Within mBJ, BeZnO2 in I-42d is found to have a calculated Eg^dir of 4.603 eV.
Within DFT-PBEsol, Na₃InP₂ in Ibam, orthorhombic (-3% equibiaxial strain in (001), other strain components zero) (remark: doubtful) is found to have a mean electronic dielectric constant ε∞ of 7.960 and an orientationally averaged refractive index in the long-wavelength limit of 2.821.
Be3Hg2ZnS6 in P3m1 was studied in MS0, where its mean atomic volume equals 18.7 Å³/atom.
Within DFT-r2SCAN, NaPVO₄ in I4̄, tetragonal (remark: doubtful: the run may have ended in a false, metastable or unconverged electronic or spin state) is found to have a D(E) averaged from about 0.2 eV below to about 0.2 eV above EF of 0.726 states/eV per atom and a spin polarization ratio near the Fermi energy of 100 %.
Within r²SCAN+D3(BJ), O in P4₂/mnm, tetragonal is found to have a magnetization M of 1.00 μB/atom.
Within PET-OMAD-S (machine-learned potential), MgHfSiO₅ in Cc, monoclinic (at p = 8 GPa) is found to have a mean atomic volume of 11.4 Å³/atom.
CsLiCdS₂ in P3m1, trigonal was studied in MS2, where its enthalpy of formation equals -1.11 eV atom⁻¹.
Within MACE-MPA-0 (machine-learned potential), Tl₂BaSn₂Te₄ in C2/m, monoclinic is found to have an enthalpy of formation of -0.61 eV atom⁻¹.